| Compound | Theory | Remark | E<sub>v</sub>(film) - E<sub>v</sub>(substrate) [eV] | E<sub>c</sub>(film) - E<sub>c</sub>(substrate) [eV] |
|---|---|---|---|---|
| film of Imm2 SrSi<sub>6</sub>N<sub>8</sub>(010) on P6<sub>3</sub>/mmc MoTe<sub>2</sub>(0001) | r2SCAN+rVV10 with HSE06 band edges | - | -1.42 | 1.81 |
| film of P-4m2 CdZnTe<sub>2</sub>(100) [zincblende (110)] on P-43m Cu<sub>3</sub>VSe<sub>4</sub>(110) | r2SCAN+rVV10 with HSE06 band edges | - | 0.0151 | -0.152 |
| film of I4/mmm Sr<sub>4</sub>P<sub>2</sub>O(001) on P4<sub>2</sub>/mmc PtS(001), lattice match 2 | r2SCAN+rVV10 with HSE06 band edges | - | -0.691 | -0.352 |
| Pnma Sr3SiO(010) on P-1 HfZrO4(001) [baddeleyite (001)], fit 2 | r2SCAN+rVV10 with HSE06 band edges | - | 4.53 | -0.159 |
| film of R-3m SmSI(0001) on F-43m BAs(111)B | r2SCAN+rVV10 with HSE06 band edges | 4f levels left out | -1.10 | 0.317 |
| film of Fm-3m LiF(100) on Fm-3m MgS(100), lattice match 2 | r2SCAN+rVV10 with HSE06 band edges | - | -4.93 | 3.08 |
| film of Ia-3 AgSbF<sub>6</sub>(100) on R-3m AgInO<sub>2</sub>(01-12) | r2SCAN+rVV10 with HSE06 band edges | - | -1.57 | 0.150 |
| film of P4/nmm LaOF(100) on I-42d CuInS<sub>2</sub>(110) | r2SCAN+rVV10 with HSE06 band edges | - | -2.58 | 2.62 |
| film of C2/m MgV<sub>2</sub>O<sub>6</sub>(001) on Pm-3m SrTiO<sub>3</sub>(110) | r2SCAN+rVV10 with HSE06 band edges | - | -0.293 | 0.353 |
| film of R-3m RbErS<sub>2</sub>(0001) on Fm-3m ZrO<sub>2</sub>(111) | r2SCAN+rVV10 with HSE06 band edges | 4f levels left out | 4.38 | 2.55 |
| film of Pnma GdScO<sub>3</sub>(001) on F-43m CdS(110) | r2SCAN+rVV10 with HSE06 band edges | 4f levels left out | -1.04 | 3.13 |
| film of R-3 MgTiO<sub>3</sub>(10-14) on F-43m ZnTe(110) | r2SCAN+rVV10 with HSE06 band edges | - | -3.62 | -0.392 |